| Formula | Symmetry | System | Functional | Result |
|---|---|---|---|---|
| hexagonal Zr<sub>5</sub>In<sub>3</sub>Al | #193 | - | r2SCAN meta-GGA | net magnetic moment μ 0.00 Bohr magnetons per atom |
| hexagonal Sr<sub>2</sub>LaCu<sub>6</sub> | #191 | - | r2SCAN meta-GGA | density 5.95 g/cm^3; cohesive energy 3.50 eV/atom; electronic density of states at the Fermi level N(E<sub>F</sub>) 0.622 per eV per atom |
| Na2MgSi | P63/mmc | - | r2SCAN meta-GGA | density 1.75 g/cm^3; energy relative to competing phases 1 meV atom⁻¹; cohesive energy 2.23 eV/atom |
| tetragonal Cs<sub>2</sub>BiF<sub>5</sub> | #107 | - | r2SCAN meta-GGA | cell volume per atom 24.3 Å^3/atom |
| hexagonal ThCo<sub>3</sub>Cu<sub>2</sub> | #191 | double counting: following, kelvin: 600 | PBEsol+DMFT at 600 K | magnetic-ion contribution to the states at the poorer edge of the DMFT gap (0 if there is no gap or a wide band sets it) 0.0 % |
| barium nickelate | Pnma | - | DFT (PBE) | density 5.88 g/cm^3; cohesive energy 4.90 eV/atom |
| red lead (Pb<sub>3</sub>O<sub>4</sub>) | - | gap: HSE06, wavelength: 589, thickness: 500 | r²SCAN with independent particles and HSE06's gap | polarization-dependent absorption edge shift 0.74 eV; absorption coefficient at 589 nm 0.00 per μm; theoretical maximum solar cell efficiency for a film 500 nm thick 17.5 %; ion-clamped dielectric constant within the independent-particle approximation (IPA) 5.12 |
| orthorhombic TcO<sub>3</sub> | #47 | - | r2SCAN meta-GGA | enthalpy of formation -1.43 eV/atom |
| KRuP | P213 | - | r²SCAN+rVV10 | density 4.39 g/cm^3; cohesive energy 3.85 eV/atom; electronic density of states at the Fermi level N(E<sub>F</sub>) 0.577 per eV per atom |
| Ni3InC | Pm-3m | no spin | r2SCAN meta-GGA | cell volume per atom 11.3 Å^3/atom |
| tetragonal KAlH<sub>4</sub> | #125 | - | HSE06 hybrid DFT | calculated energy band gap 5.97 eV |
| trigonal NaCrTe<sub>2</sub> | #164 | - | r²SCAN+rVV10 | cell volume per atom 25.9 Å^3/atom |